DFT results

| crystal | symmetry | theory | remark | volume per atom [Å3/atom] |
|---|---|---|---|---|
| NiCuAl | Cmcm | GGA-PBEsol | - | 12 |
| Zr₅TiNbBi | Amm2 | r²SCAN | - | 22 |
| ScPd₄ZnInGa | Immm | MACE-MPA-0 (machine-learned potential) | doubtful: it relaxed to a cell whose proportions differ from the given one's by over 8% | 16 |
| CaZn₃RuO₆ | R3̄c | GGA-PBEsol | - | 12 |
| Ag₂GeSTe₂ | Cmc2₁ | HSE | - | 28 |
| V₂MoAu | P4/mmm | r2SCAN+D3(BJ)+SOC | - | 15 |
| NdRuAsO | P4/nmm | GGA-PBEsol | - | 17 |
| Au₂MgSiS₃Se | Cm | GGA-PBEsol | - | 21 |
| SbAsAg₂Se₄ | P2/m | r²SCAN | - | 23 |
| PtRh4Ni3 | Pmm2 | SevenNet-0 (machine-learned potential) | - | 13 |
| Zr₄Co | Ibam | r²SCAN | - | 21 |
| RbScHgBr₆ | P312 | PET-OMAD-S (machine-learned potential) | - | 36 |
| PbSi₇C₂ | Cm | GFN1-xTB (tight binding) | - | 18 |
| Pd₃Sn₄ | P1̄ | r2SCAN+rVV10 | - | 20 |
| Li₃ZnAg₃ | Amm2 | GGA-PBEsol | doubtful: it relaxed to a cell whose proportions differ from the given one's by over 8% | 15 |
| WPd₂Ag | P4/mmm | EAM (force field) | - | 16 |